Calculated properties

Calculations on a single gas-phase pair of neutral Kr and Sn atoms (lowest electronic state found, relative to the separate atoms) with scalar-relativistic Hartree-Fock (remark: not checked against measurements) yield an energy relative to the separated atoms at R = 2.2 Å of 3.234 eV, an energy relative to the separated atoms at R = 2.4 Å of 1.702 eV, an energy relative to the separated atoms at R = 2.6 Å of 0.908 eV, an energy relative to the separated atoms at R = 2.8 Å of 0.488 eV, an energy relative to the separated atoms at R = 3 Å of 0.262 eV and an energy relative to the separated atoms at R = 3.25 Å of 0.120 eV.
With scalar-relativistic LDA, we obtain for an isolated pair of neutral Ge and Br atoms (lowest electronic state found, relative to the separate atoms) (remark: not checked against measurements) an energy relative to the separated atoms at R = 1.2 Å of 50.49 eV, an energy relative to the separated atoms at R = 1.3 Å of 31.79 eV, an energy relative to the separated atoms at R = 1.4 Å of 19.21 eV, an energy relative to the separated atoms at R = 1.5 Å of 10.75 eV, an energy relative to the separated atoms at R = 1.6 Å of 5.097 eV and an energy relative to the separated atoms at R = 1.8 Å of -1.087 eV.
Calculations on an isolated pair of neutral He and V atoms (lowest electronic state found, relative to the separate atoms) with scalar-relativistic MP2 (remark: not checked against measurements) yield an energy relative to the separated atoms at R = 0.7 Å of 47.49 eV, an energy relative to the separated atoms at R = 0.8 Å of 30.64 eV, an energy relative to the separated atoms at R = 0.9 Å of 19.82 eV, an energy relative to the separated atoms at R = 1 Å of 12.75 eV, an energy relative to the separated atoms at R = 1.1 Å of 8.116 eV and an energy relative to the separated atoms at R = 1.2 Å of 5.040 eV.
With scalar-relativistic PBE0, we obtain for a single gas-phase pair of neutral Cr and Rb atoms (lowest electronic state found, relative to the separate atoms) (remark: not checked against measurements) an energy relative to the separated atoms at R = 0.25 Å of 9278.2 eV, an energy relative to the separated atoms at R = 0.3 Å of 6116.2 eV, an energy relative to the separated atoms at R = 0.35 Å of 4168.0 eV, an energy relative to the separated atoms at R = 0.4 Å of 2848.5 eV, an energy relative to the separated atoms at R = 0.45 Å of 2019.3 eV and an energy relative to the separated atoms at R = 0.5 Å of 1482.3 eV.
With scalar-relativistic r²SCAN, we obtain for a single gas-phase pair of neutral Ne and Cs atoms (lowest electronic state found, relative to the separate atoms) (remark: not checked against measurements) an energy relative to the separated atoms at R = 3.25 Å of 0.033 eV.
Calculations on a single gas-phase pair of neutral Li and Pb atoms (lowest electronic state found, relative to the separate atoms) with scalar-relativistic r²SCAN (remark: not checked against measurements) yield an energy relative to the separated atoms at R = 0.125 Å of 10063.9 eV, an energy relative to the separated atoms at R = 0.15 Å of 7139.3 eV, an energy relative to the separated atoms at R = 0.2 Å of 3974.8 eV, an energy relative to the separated atoms at R = 0.25 Å of 2466.2 eV, an energy relative to the separated atoms at R = 0.3 Å of 1637.6 eV and an energy relative to the separated atoms at R = 0.35 Å of 1127.7 eV.
Calculations on a single gas-phase pair of neutral B and Pt atoms (lowest electronic state found, relative to the separate atoms) with scalar-relativistic PBE0 (remark: not checked against measurements) yield an energy relative to the separated atoms at R = 0.5 Å of 613.0 eV, an energy relative to the separated atoms at R = 0.6 Å of 345.2 eV and an energy relative to the separated atoms at R = 0.7 Å of 200.8 eV.
With scalar-relativistic Hartree-Fock, we obtain for an isolated pair of neutral Cl and Cd atoms (lowest electronic state found, relative to the separate atoms) (remark: not checked against measurements) an energy relative to the separated atoms at R = 1.3 Å of 36.20 eV, an energy relative to the separated atoms at R = 1.4 Å of 23.92 eV, an energy relative to the separated atoms at R = 1.5 Å of 15.38 eV, an energy relative to the separated atoms at R = 1.6 Å of 9.456 eV, an energy relative to the separated atoms at R = 1.8 Å of 2.626 eV and an energy relative to the separated atoms at R = 2 Å of -0.370 eV.
Calculations on an isolated pair of neutral N and Ga atoms (lowest electronic state found, relative to the separate atoms) with scalar-relativistic CCSD(T) (remark: not checked against measurements) yield an energy relative to the separated atoms at R = 0.125 Å of 10349.0 eV, an energy relative to the separated atoms at R = 0.15 Å of 7454.4 eV, an energy relative to the separated atoms at R = 0.2 Å of 4224.0 eV, an energy relative to the separated atoms at R = 0.25 Å of 2636.8 eV, an energy relative to the separated atoms at R = 0.3 Å of 1776.5 eV and an energy relative to the separated atoms at R = 0.35 Å of 1243.7 eV.
With scalar-relativistic CCSD(T), we obtain for an isolated pair of neutral Kr and Ba atoms (lowest electronic state found, relative to the separate atoms) (remark: not checked against measurements) an energy relative to the separated atoms at R = 0.4 Å of 5410.3 eV, an energy relative to the separated atoms at R = 0.45 Å of 3849.2 eV, an energy relative to the separated atoms at R = 0.5 Å of 2845.1 eV, an energy relative to the separated atoms at R = 0.6 Å of 1660.8 eV, an energy relative to the separated atoms at R = 0.7 Å of 994.7 eV and an energy relative to the separated atoms at R = 0.8 Å of 608.1 eV.
With scalar-relativistic ωB97M-V, we obtain for an isolated pair of neutral Na and Ga atoms (lowest electronic state found, relative to the separate atoms) (remark: not checked against measurements) an energy relative to the separated atoms at R = 0.15 Å of 11354.8 eV, an energy relative to the separated atoms at R = 0.2 Å of 6528.7 eV, an energy relative to the separated atoms at R = 0.25 Å of 4171.7 eV, an energy relative to the separated atoms at R = 0.3 Å of 2734.3 eV, an energy relative to the separated atoms at R = 0.35 Å of 1848.7 eV and an energy relative to the separated atoms at R = 0.4 Å of 1291.3 eV.
Calculations on a single gas-phase pair of neutral Be and Se atoms (lowest electronic state found, relative to the separate atoms) with scalar-relativistic LDA (remark: not checked against measurements) yield an energy relative to the separated atoms at R = 0.1 Å of 9492.3 eV, an energy relative to the separated atoms at R = 0.125 Å of 6581.0 eV, an energy relative to the separated atoms at R = 0.15 Å of 4758.2 eV, an energy relative to the separated atoms at R = 0.2 Å of 2708.2 eV, an energy relative to the separated atoms at R = 0.25 Å of 1690.1 eV and an energy relative to the separated atoms at R = 0.3 Å of 1137.6 eV.
With scalar-relativistic ωB97M-V, we obtain for an isolated pair of neutral Rb and Bi atoms (lowest electronic state found, relative to the separate atoms) (remark: not checked against measurements) an energy relative to the separated atoms at R = 0.8 Å of 721.9 eV, an energy relative to the separated atoms at R = 0.9 Å of 450.4 eV and an energy relative to the separated atoms at R = 1 Å of 289.5 eV.
Calculations on an isolated pair of neutral Nb and Ir atoms (lowest electronic state found, relative to the separate atoms) with scalar-relativistic PBE0 (remark: not checked against measurements) yield an energy relative to the separated atoms at R = 0.35 Å of 10571.3 eV, an energy relative to the separated atoms at R = 0.4 Å of 7258.1 eV, an energy relative to the separated atoms at R = 0.45 Å of 5070.0 eV, an energy relative to the separated atoms at R = 0.5 Å of 3582.5 eV, an energy relative to the separated atoms at R = 0.6 Å of 1920.8 eV and an energy relative to the separated atoms at R = 0.7 Å of 1105.5 eV.
Calculations on a single gas-phase pair of neutral Br and Kr atoms (lowest electronic state found, relative to the separate atoms) with scalar-relativistic r²SCAN (remark: not checked against measurements) yield an energy relative to the separated atoms at R = 2.2 Å of 2.091 eV, an energy relative to the separated atoms at R = 2.4 Å of 0.882 eV, an energy relative to the separated atoms at R = 2.6 Å of 0.318 eV, an energy relative to the separated atoms at R = 2.8 Å of 0.073 eV and an energy relative to the separated atoms at R = 3 Å of -0.022 eV.
With scalar-relativistic Hartree-Fock, we obtain for a single gas-phase pair of neutral He and Te atoms (lowest electronic state found, relative to the separate atoms) (remark: not checked against measurements) an energy relative to the separated atoms at R = 0.1 Å of 6965.7 eV, an energy relative to the separated atoms at R = 0.125 Å of 4814.1 eV, an energy relative to the separated atoms at R = 0.15 Å of 3516.6 eV, an energy relative to the separated atoms at R = 0.2 Å of 2101.6 eV, an energy relative to the separated atoms at R = 0.25 Å of 1357.5 eV and an energy relative to the separated atoms at R = 0.3 Å of 908.0 eV.
With scalar-relativistic LDA, we obtain for a single gas-phase pair of neutral P and Tl atoms (lowest electronic state found, relative to the separate atoms) (remark: not checked against measurements) an energy relative to the separated atoms at R = 0.6 Å of 985.4 eV, an energy relative to the separated atoms at R = 0.7 Å of 591.6 eV, an energy relative to the separated atoms at R = 0.8 Å of 359.3 eV and an energy relative to the separated atoms at R = 0.9 Å of 219.8 eV.
With scalar-relativistic PBE0, we obtain for an isolated pair of neutral V and Br atoms (lowest electronic state found, relative to the separate atoms) (remark: not checked against measurements) an energy relative to the separated atoms at R = 0.25 Å of 8560.8 eV, an energy relative to the separated atoms at R = 0.3 Å of 5595.3 eV, an energy relative to the separated atoms at R = 0.35 Å of 3879.6 eV, an energy relative to the separated atoms at R = 0.4 Å of 2662.6 eV, an energy relative to the separated atoms at R = 0.45 Å of 1860.8 eV and an energy relative to the separated atoms at R = 0.5 Å of 1342.4 eV.
Calculations on an isolated pair of neutral Ir and Pt atoms (lowest electronic state found, relative to the separate atoms) with scalar-relativistic Hartree-Fock (remark: not checked against measurements; lacks spin-orbit coupling, which matters here) yield an energy relative to the separated atoms at R = 1.1 Å of 196.6 eV, an energy relative to the separated atoms at R = 1.2 Å of 122.4 eV, an energy relative to the separated atoms at R = 1.3 Å of 77.42 eV, an energy relative to the separated atoms at R = 1.4 Å of 49.45 eV, an energy relative to the separated atoms at R = 1.5 Å of 31.13 eV and an energy relative to the separated atoms at R = 1.6 Å of 19.40 eV.
Calculations on an isolated pair of neutral F and Hg atoms (lowest electronic state found, relative to the separate atoms) with scalar-relativistic ωB97M-V (remark: not checked against measurements) yield an energy relative to the separated atoms at R = 0.25 Å of 6957.8 eV, an energy relative to the separated atoms at R = 0.3 Å of 4474.1 eV, an energy relative to the separated atoms at R = 0.35 Å of 3006.5 eV, an energy relative to the separated atoms at R = 0.4 Å of 2102.5 eV, an energy relative to the separated atoms at R = 0.45 Å of 1511.2 eV and an energy relative to the separated atoms at R = 0.5 Å of 1103.9 eV.
Calculations on a single gas-phase pair of neutral Be and Rh atoms (lowest electronic state found, relative to the separate atoms) with scalar-relativistic MP2 (remark: not checked against measurements) yield an energy relative to the separated atoms at R = 0.4 Å of 729.8 eV, an energy relative to the separated atoms at R = 0.45 Å of 523.6 eV, an energy relative to the separated atoms at R = 0.5 Å of 385.1 eV, an energy relative to the separated atoms at R = 0.6 Å of 220.3 eV, an energy relative to the separated atoms at R = 0.7 Å of 130.4 eV and an energy relative to the separated atoms at R = 0.8 Å of 77.18 eV.
Calculations on the isolated neutral V–V diatomic system (lowest electronic state found, relative to the separate atoms) with scalar-relativistic r²SCAN (remark: not checked against measurements) yield an energy relative to the separated atoms at R = 0.5 Å of 999.0 eV, an energy relative to the separated atoms at R = 0.6 Å of 526.3 eV and an energy relative to the separated atoms at R = 0.7 Å of 280.0 eV.
Calculations on a single gas-phase pair of neutral Cl and W atoms (lowest electronic state found, relative to the separate atoms) with scalar-relativistic r²SCAN (remark: not checked against measurements; lacks spin-orbit coupling, which matters here) yield an energy relative to the separated atoms at R = 1.6 Å of 5.816 eV, an energy relative to the separated atoms at R = 1.8 Å of -0.693 eV and an energy relative to the separated atoms at R = 2 Å of -3.395 eV.
Calculations on a single gas-phase pair of neutral Li and S atoms (lowest electronic state found, relative to the separate atoms) with scalar-relativistic MP2 (remark: not checked against measurements) yield an energy relative to the separated atoms at R = 0.05 Å of 9862.7 eV, an energy relative to the separated atoms at R = 0.07 Å of 6307.6 eV, an energy relative to the separated atoms at R = 0.1 Å of 3763.4 eV, an energy relative to the separated atoms at R = 0.125 Å of 2650.7 eV, an energy relative to the separated atoms at R = 0.15 Å of 1961.5 eV and an energy relative to the separated atoms at R = 0.25 Å of 806.0 eV.
With scalar-relativistic Hartree-Fock, we obtain for an isolated pair of neutral Li and Hf atoms (lowest electronic state found, relative to the separate atoms) (remark: not checked against measurements; lacks spin-orbit coupling, which matters here) an energy relative to the separated atoms at R = 0.7 Å of 124.8 eV, an energy relative to the separated atoms at R = 0.8 Å of 79.78 eV, an energy relative to the separated atoms at R = 0.9 Å of 52.06 eV, an energy relative to the separated atoms at R = 1 Å of 34.30 eV, an energy relative to the separated atoms at R = 1.1 Å of 22.88 eV and an energy relative to the separated atoms at R = 1.2 Å of 15.57 eV.
With scalar-relativistic LDA, we obtain for a single gas-phase pair of neutral He and Rb atoms (lowest electronic state found, relative to the separate atoms) (remark: not checked against measurements) an energy relative to the separated atoms at R = 0.07 Å of 8897.7 eV, an energy relative to the separated atoms at R = 0.1 Å of 5214.8 eV, an energy relative to the separated atoms at R = 0.125 Å of 3627.9 eV, an energy relative to the separated atoms at R = 0.15 Å of 2634.1 eV, an energy relative to the separated atoms at R = 0.2 Å of 1516.2 eV and an energy relative to the separated atoms at R = 0.25 Å of 959.7 eV.
Calculations on an isolated pair of neutral Rh and Ba atoms (lowest electronic state found, relative to the separate atoms) with scalar-relativistic MP2 (remark: not checked against measurements; less sure, as one determinant describes the pair poorly) yield an energy relative to the separated atoms at R = 0.7 Å of 1113.2 eV, an energy relative to the separated atoms at R = 2 Å of -3.485 eV and an energy relative to the separated atoms at R = 2.2 Å of -4.251 eV.
With scalar-relativistic PBE0, we obtain for an isolated pair of neutral S and Ba atoms (lowest electronic state found, relative to the separate atoms) (remark: not checked against measurements) an energy relative to the separated atoms at R = 0.6 Å of 918.5 eV, an energy relative to the separated atoms at R = 0.7 Å of 554.6 eV, an energy relative to the separated atoms at R = 0.8 Å of 357.7 eV, an energy relative to the separated atoms at R = 0.9 Å of 243.4 eV, an energy relative to the separated atoms at R = 1 Å of 166.8 eV and an energy relative to the separated atoms at R = 1.1 Å of 114.5 eV.
Calculations on a single gas-phase pair of neutral B and Ne atoms (lowest electronic state found, relative to the separate atoms) with scalar-relativistic CCSD(T) (remark: not checked against measurements) yield an energy relative to the separated atoms at R = 2.2 Å of 0.269 eV, an energy relative to the separated atoms at R = 2.4 Å of 0.132 eV and an energy relative to the separated atoms at R = 2.6 Å of 0.060 eV.
With scalar-relativistic ωB97M-V, we obtain for an isolated pair of neutral Cr and Nb atoms (lowest electronic state found, relative to the separate atoms) (remark: not checked against measurements) an energy relative to the separated atoms at R = 1.2 Å of 30.73 eV, an energy relative to the separated atoms at R = 1.3 Å of 16.22 eV, an energy relative to the separated atoms at R = 1.4 Å of 7.820 eV, an energy relative to the separated atoms at R = 1.5 Å of 3.324 eV, an energy relative to the separated atoms at R = 1.6 Å of 1.283 eV and an energy relative to the separated atoms at R = 1.8 Å of -0.613 eV.
With scalar-relativistic CCSD(T), we obtain for a single gas-phase pair of neutral Cs and Tl atoms (lowest electronic state found, relative to the separate atoms) (remark: not checked against measurements; lacks spin-orbit coupling, which matters here) an energy relative to the separated atoms at R = 2 Å of 10.09 eV, an energy relative to the separated atoms at R = 2.2 Å of 5.202 eV, an energy relative to the separated atoms at R = 2.4 Å of 2.559 eV, an energy relative to the separated atoms at R = 2.6 Å of 1.125 eV, an energy relative to the separated atoms at R = 2.8 Å of 0.373 eV and an energy relative to the separated atoms at R = 3 Å of 0.013 eV.
Calculations on a single gas-phase pair of neutral Na and Rh atoms (lowest electronic state found, relative to the separate atoms) with scalar-relativistic CCSD(T) (remark: not checked against measurements) yield an energy relative to the separated atoms at R = 0.7 Å of 319.9 eV, an energy relative to the separated atoms at R = 0.8 Å of 199.7 eV, an energy relative to the separated atoms at R = 0.9 Å of 127.5 eV, an energy relative to the separated atoms at R = 1 Å of 81.18 eV, an energy relative to the separated atoms at R = 1.1 Å of 51.13 eV and an energy relative to the separated atoms at R = 1.2 Å of 31.96 eV.